| Compound | System | Method | Shortest bond from adsorbate Co to surface Si [Å] | Shortest bond from adsorbate Co to surface Co [Å] | Shortest bond from adsorbate C to surface Co [Å] | Longest Co-C bond length within the adsorbate [Å] | Longest C-C bond length within the adsorbate [Å] | Longest C-O bond length within the adsorbate [Å] |
|---|---|---|---|---|---|---|---|---|
| CoCp(CO)2 adsorbed on Si-terminated CoSi2(111) precovered with 2.7 N(CH3)2 per nm² | surface cell area 1.49 nm² | rev-vdW-DF2 | 2.40 | 2.67 | 1.82 | 2.16 | 1.45 | 1.20 |